DFT results

With DFT (PBEsol), we obtain for a (101̄0)-oriented Ca₃Pd₂Ga₃Ge surface [P6̄2m, No. 189] (18.8 Å thick layer) a calculated E_gap of 0.0 eV. Calculations on AgInGeO₄ [I4̄, No. 82] with DFT (LDA) yield a calculated E_gap of 0.5 eV. With HISS, we obtain for a sheet of Sn2PtS5Se [Cm] (2 layers) a calculated E_gap of 2.4 eV. With HSE03, we obtain for a (010)-oriented InGa₃N₂As₂ surface [Cm, No. 8] (9.0 Å thick layer) a calculated E_gap of 0.3 eV. With DFT (PBEsol), we obtain for a (010)-oriented CrGa₂Sb₂ surface [Ibam, No. 72] (5.8 Å thick layer) a calculated E_gap of 0.0 eV. Calculations on a (112̄0)-oriented LaNiSb surface [P6₃/mmc, No. 194] (8.7 Å thick layer) with WC (remark: doubtful: the gap is so narrow that the bands may be crossed or inverted) yield a calculated E_gap of 0.1 eV. With DFT (PBEsol), we obtain for a (110)-oriented Y₅Pd₄Ga surface [P4/mmm, No. 123] (9.8 Å thick layer) a calculated E_gap of 0.0 eV. With DFT (r2SCAN), we obtain for a (010)-oriented CuAlSTe surface [Cc, No. 9] (7.9 Å thick layer) a calculated E_gap of 1.4 eV.